Pt5Se6Te4 (space group P3m1) by BEEF-vdW → N(E) within ~0.4 eV of EF 0.369 states/eV per atom